First-principles data

Q: What does r2SCAN+U+rVV10 give for MnSb2F12 in P-1, no. 2?
A: The distance to the convex hull is 0.0 meV per atom, the crystallographic density D_x is 4.37 g/cm³ and the heat of formation with spin-orbit effects included is -2.582 eV/atom.

Q: What does r2SCAN+rVV10 shifted to the HSE06 gap give for In2NbCl6 in P21/c, no. 14?
A: The n_∞ is 2.21, the electronic part of the relative permittivity (ε_el) is 4.89, the refractive index at a wavelength of 589 nm is 2.24, the double refraction at long wavelengths is 0.110, the Δn(589 nm) is 0.542 and the direct absorption onset at α = 1 μm⁻¹ is 1.62 eV.

Task: estimate the DFT (r2SCAN) result for V2CrB6 in P6/mmm, no. 191.
Answer: average volume per atom 8 A^3/atom

Task: estimate the r2SCAN+rVV10 result for C18H20O in P-1, no. 2.
Answer: closest C–H contact distance 1.08 Å, nearest-neighbour spacing d(C–C) 1.34 Å and closest C–O contact distance 1.37 Å

Task: estimate the DFT (r2SCAN) result for Ag2Ga3 in P-3m1, no. 164.
Answer: plasma frequency ω_p 7.92 eV, rms electron group velocity at E_F 11.7 ×10⁵ m/s, λ × ρ_0 9.45 ×10⁻¹⁶ Ω m², lowest free-carrier plasma energy 7.75 eV, plasma frequency along the direction where it is highest 8.25 eV and electrical resistivity times electron mean free path (ρ·λ) for transport along the best axis 8.65 ×10⁻¹⁶ Ω m²

Q: What does DFT (r2SCAN) give for LiNi4Al3 in P4/mmm?
A: The (ρλ)_max (worst transport axis) is 8.93 ×10⁻¹⁶ Ω m².

Task: estimate the DFT (r2SCAN) result for LiZrO(PO4) in C2/c.
Answer: average atomic basin volume of lithium from Bader analysis 3.5 Å³, average atomic basin volume of zirconium from Bader analysis 10.1 Å³, average atomic basin volume of phosphorus from Bader analysis 2.8 Å³ and average atomic basin volume of oxygen from Bader analysis 16.9 Å³

Q: What does DFT (r2SCAN) give for RbPaGeO5 in C2/c, no. 15?
A: The V_zz(Ge) is -1.57 ×10²¹ V/m², the η_Q(Ge) is 0.54, the Ge quadrupolar coupling constant C_Q (absolute value) is 7.44 MHz and the Ge NQR frequency ν_NQR (highest line) is 1.21 MHz.

Q: What does DFT (r2SCAN) give for Sc2ZrRu3 in P4/mmm, no. 123?
A: The E_f is -0.7 eV/atom.

Task: estimate the r2SCAN+rVV10 result for KCuP2Se5 in P21/c.
Answer: E_f -0.4 eV/atom

Q: What does DFT (r2SCAN) give for ZrTi2AuC in P4/mmm, no. 123?
A: The average atomic basin volume of zirconium from Bader analysis is 13.2 Å³, the average atomic basin volume of titanium from Bader analysis is 10.6 Å³, the average atomic basin volume of gold from Bader analysis is 30.6 Å³ and the average atomic basin volume of carbon from Bader analysis is 13.7 Å³.

Q: What does r2SCAN+rVV10 give for CsKCl6 in P2/m, no. 10?
A: The K quadrupolar coupling constant C_Q (absolute value) is 1.63 MHz and the K NQR frequency ν_NQR (highest line) is 0.823 MHz.

Q: What does DFT (r2SCAN) give for CaCuGe2 in Cmcm, no. 63?
A: The absorption cross section per unit volume of a small sphere in water from 400 to 700 nm is 18 μm²/μm³ and the absorption cross section per unit volume of a small sphere in water from 700 to 1350 nm is 6.5 μm²/μm³.

Task: estimate the DFT (r2SCAN) result for Fe5Ir in P4/mmm, no. 123.
Answer: unscreened plasma energy of the conduction electrons 5.35 eV, minimum unscreened plasma energy over polarizations 5.04 eV, solar energy absorption of an opaque layer 40 %, daylight transmission at 10 nm thickness 22 % and average interband dielectric loss factor ε″ over the 800–2500 nm band 34

Q: What does DFT (r2SCAN) give for RbEuTe2O8 in C2/c, no. 15?
A: The unsigned on-site spin magnetic moment (Eu, w/ SOC) is 5.89 μB and the total spin magnetic moment with spin-orbit coupling is 5.98 μB per formula unit.

Task: estimate the DFT (r2SCAN) result for La2Ni4InGe3 in P-4m2, no. 115.
Answer: hyperbolic bandwidth 0.00 eV and average interband dielectric loss factor ε″ over the 800–2500 nm band 27

Task: estimate the r2SCAN+rVV10 result for C10H8ClCuN2S in P-1, no. 2.
Answer: energy separation between the two highest valence bands 0.00 eV

Task: estimate the DFT (r2SCAN) result for Fr4Rb3F8 in C2/m, no. 12.
Answer: total spin magnetic moment with spin-orbit coupling 0.33 μB per formula unit

Task: estimate the DFT (r2SCAN) result for TiFe3Si2 in P-3m1, no. 164.
Answer: average atomic basin volume of titanium from Bader analysis 8.3 Å³, average atomic basin volume of iron from Bader analysis 11.5 Å³ and average atomic basin volume of silicon from Bader analysis 11.2 Å³

Q: What does DFT (r2SCAN) give for Cs3RbTe2O8 in P-3m1, no. 164?
A: The mean atoms-in-molecules (AIM) charge on Cs is 0.89 e, the mean atoms-in-molecules (AIM) charge on Rb is 0.89 e, the mean atoms-in-molecules (AIM) charge on Te is 3.11 e and the mean atoms-in-molecules (AIM) charge on O is -1.22 e.

Task: estimate the DFT (r2SCAN) result for Ga3AlO6 in P-1, no. 2.
Answer: number of 4s electrons per gallium atom in filled states 0.5, mean energy of the filled gallium 4s states measured from the valence band edge -5.77 eV, number of 4p electrons per gallium atom in filled states 0.7, mean energy of the filled gallium 4p states measured from the valence band edge -3.56 eV, number of 3p electrons per aluminum atom in filled states 0.6 and mean energy of the filled aluminum 3p states measured from the valence band edge -3.62 eV

Task: estimate the DFT (r2SCAN) result for ZrB12 in Fm-3m.
Answer: ε_1 at 633 nm -0.28 and imaginary dielectric function ε_2(633 nm) 3.2

Q: What does DFT (r2SCAN) give for Rh3Te4 in C2/m?
A: The R at λ = 450 nm is 45 %, the R at λ = 550 nm is 48 %, the R at λ = 633 nm is 54 % and the R at λ = 650 nm is 55 %.

Q: What does DFT (r2SCAN) give for Eu3ZnNb2O9 in P-3m1?
A: The net magnetization is 1.27 T.